rev-vdW-DF2 predicts that the reaction CHC(C)O* + O* → CC(C)O* + OH* on Ru(10-15) has a C-H bond length in the transition state (breaking bond) of 1.47 Å, a H-O bond length in the transition state (forming bond) of 1.24 Å, an imaginary frequency of the transition state (magnitude, rigid slab) of 1640 1/cm, a Bader charge on the adsorbate in the transition state (net) of -1.97 e and a ZPE correction to the forward barrier of -0.17 eV.